| crystal | symmetry | functional | result | observed |
|---|---|---|---|---|
| monoclinic GeAs | C2/m | DFT (r2SCAN) | ρ_calc 4.50 g cm⁻³; ΔE vs. competing phases 13 meV per atom; E_coh 3.42 eV per atom | GeAs (tetragonal high-pressure phase (distorted NaCl), quenched, I4mm): density = 6.1 g/cm³ (X-ray density) |
| tetragonal Ni2CuZn2Si | P4/mmm | DFT (r2SCAN) | ΔEf -0.3 eV per atom | - |